DFT results

Q: What does DFT-PBE give for Br3Cl3Cs2Ge2 in P-4m2 (1 GPa)?
A: The average volume per atom is 31.8 A^3/atom.